Simulation summary

reaction Al(CH3)(Cp)* → Al(Cp)* + CH3* on Al/Cu-terminated θ-CuAl2(101); RPBE//rev-vdW-DF2 (remark: this method puts whole depositions too far uphill); energy of reaction with all species adsorbed separately: -0.43 eV
HI decomposition (HI* → H* + I*) over F-modified Mo(110) with 10.7 F adatoms per nm², 1.12 nm² cell; rev-vdW-DF2 (remark: not checked against measurements; an adsorbed state may be short-lived; the layer rearranges into a higher form than its reference, and a lower one may exist; the layer has a lower arrangement that the search missed); energy of reaction with all species adsorbed separately: -2.21 eV
non-crystalline MgSiO3, reaction Mg-O + NH3 → Mg-NH2 + H-O of one molecule with one Mg-O bond, at one 2.09 Å bond picked as typical, with the attacked Mg bonded to 5 O, and the leaving O to 1 Si and 3 Mg at angles of 91°, 95° and 104° to the bond; rev-vdW-DF2 on r²SCAN+rVV10 geometries (remark: the same calculation in r2SCAN+rVV10 missed its lab check on reaction energies; a learned potential made the glass; other bonds change too; the search is unsure in glasses with a metal); reaction energy ΔE referenced to the isolated molecule and the bare glass, negative if favorable: 2.27 eV
H/Si(110) at a coverage of one H on every top-layer Si atom, etch step (*Si)SiCl3 → *SiCl + SiCl2(g) (SiCl2 leaving; once the site has reacted with 2 HCl), 1.25 nm² cell; HSE06-D3(BJ)//r²SCAN+rVV10 (remark: not checked against measurements; may include the relief of strain in an etched pit; other bonds change too); energy change to the adsorbed products prior to desorption: -0.58 eV
reaction Rh(acac)(CO)2* + H* → Rh(CO)2* + Hacac* on Rh(100), Hacac: acetylacetone (enol), acac: acetylacetonate; optB88-vdW//rev-vdW-DF2 (remark: this method puts whole depositions too far uphill); energy of reaction with all species adsorbed separately: 0.13 eV
cyclo[C(CH3)N(CH3)SiHN(CH3)]* → cyclo[C(CH3)N(CH3)SiN(CH3)]* + H* on the Ni/Si-terminated NiSi(010) surface (axes b < a < c); optB88-vdW//rev-vdW-DF2 (remark: not checked against measurements); energy of reaction with all species adsorbed separately: 0.16 eV
CH3OH(ads) → CH3O(ads) + H(ads) on HfN(100) with mixed Hf/N termination; rev-vdW-DF2 (remark: not checked against measurements); energy of reaction with all species adsorbed separately: -1.38 eV
HCHO(ads) → CH2(ads) + O(ads) on Ti5Si3(0001) with mixed Si/Ti termination; optB88-vdW//rev-vdW-DF2 (remark: not checked against measurements; the program warned about an electronic state; an adsorbed atom has sunk below the surface); energy of reaction with all species adsorbed separately: -2.72 eV